Calculated properties

PBEsol run on Ca2PdO3 (space group Immm, orthorhombic) finished: volume = 12.9 Å³/atom
r2SCAN run on Y2Pt2GaSn2 (space group P1) finished: volume = 21.2 Å³/atom
SevenNet-0 (machine-learned potential) run on LaBiO2Se (space group P21/m, monoclinic) finished: volume = 21.3 Å³/atom
MACE-MPA-0 (machine-learned potential) run on LaAgGa2Al (space group I-4m2, tetragonal) finished: volume = 20.8 Å³/atom
PBEsol run on LaAuZn2In (space group I-4m2, tetragonal) finished: volume = 20.8 Å³/atom
SevenNet-l3i5 (machine-learned potential) run on Pt4Ni (space group I4/m, tetragonal) finished: volume = 14.8 Å³/atom
r2SCAN run on Cd5STe4 (space group I-4m2, tetragonal) finished: volume = 33.1 Å³/atom
r2SCAN run on Mg2Hg2STe3 (space group Pm, monoclinic) finished: volume = 31.9 Å³/atom
PET-OMat-S (machine-learned potential) run on Cd4SnS3Te2 (space group R3m) finished: volume = 24.7 Å³/atom
r2SCAN run on ScPd4Au3 (space group I4/mmm, tetragonal) finished: volume = 16.3 Å³/atom
MACE-MPA-0 (machine-learned potential) run on MgZr3Ru4 (space group C2/m, monoclinic) finished: volume = 17.0 Å³/atom
rev-vdW-DF2 run on InGa3Se3S (space group Pm, monoclinic) finished: volume = 25.3 Å³/atom